r2SCAN+D3(BJ) predicts that BiAlSe3 (No. 160) has a ρ of 6.321 g cm⁻³, a nearest-neighbor distance averaged over all atoms of 2.671 angstrom, a lattice parameter a of 3.864 angstrom, a unit-cell edge length c of 28.83 angstrom and a mean distance d_avg of the 6 nearest atoms from the Al site of 2.630 angstrom.
DFT-PBEsol gives Sb2SiO5 (Cmc21) a static relative permittivity of 42.
MACE-MPA-0 (machine-learned potential) gives Ti2TaVMn (No. 42) a volume per atom of 15 Å³/atom.
DD-r2SCANH gives TlPF6 (R-3m) (+0.8% biaxial strain in the (0001) plane) a calculated band gap of 9.7 eV.
MACE-MPA-0 (machine-learned potential) gives ordered Cs0.25K0.25Rb0.5NaTe (No. 107) a stiffness matrix element C44 of 7.87 GPa, a Voigt-Reuss-Hill Poisson ratio ν_VRH of 0.282, an aggregate compressional wave velocity VP of 2.849 km s⁻¹, a polycrystalline transverse sound velocity of 1.569 km s⁻¹ and an elastic-constant Debye temperature TD of 154.9 K.
SevenNet-l3i5 (machine-learned potential) predicts that Cd2Cu (No. 139) (remark: doubtful: it relaxed to a cell whose proportions differ from the given one's by over 8%; without LO-TO splitting) has a top zone-centre optical mode of 156 cm^-1.
OFR2 predicts that Sr2PtAl (No. 160) has a heat of formation of -0.7 eV per atom.
DFT-PBEsol predicts that Sr2Hf3O8 (No. 12) has a static relative permittivity of 15.
DFT-r2SCAN gives ZrNiGe2 (No. 129) a ρph(300 K) in the ab plane of 23.55 μΩ-cm, a phonon resistivity ρph parallel to c at T = 300 K of 48.87 μΩ-cm, an EPC constant λ of 0.365 and a mean free path of electrons at 300 K of 5.687 nm.
DFT-r2SCAN gives HfS (No. 109) a volume per atom of 17 Å³/atom.
DFT-r2SCAN predicts that Ba2V3O9 (No. 4) (remark: without LO-TO splitting) has a top zone-centre optical mode of 948 cm^-1.
DFT-PBEsol predicts that Ba2GaO3Cl (P4/nmm) has a volume per atom of 17 Å³/atom.
r2SCAN+D4+SOC predicts that ordered HgS0.5Se0.25Te0.25 (No. 8) has a heat of formation of -0.2 eV per atom.
DFT-r2SCAN predicts that BaSr2ZnTe4 (No. 10) (remark: without LO-TO splitting) has a top zone-centre optical mode of 162 cm^-1.
DFT-r2SCAN predicts that ordered YSi1.5Ge0.5 (No. 20) has a ρ of 4.677 g cm⁻³, a nearest-neighbor distance averaged over all atoms of 2.589 angstrom, a lattice parameter a of 5.590 angstrom, a length of lattice vector b of 15.20 angstrom, a unit-cell edge length c of 5.593 angstrom and an average distance between Si and its 3 nearest neighbours of 2.395 angstrom.
DFT-HSE06 predicts that arsenopyrite-type IrN2 has a volume per atom of 9 Å³/atom.